First-principles data

Ba3ZnO4 (space group Amm2) by GW (G₀W₀@r²SCAN) => theoretical VBM–CBM gap 2.8 eV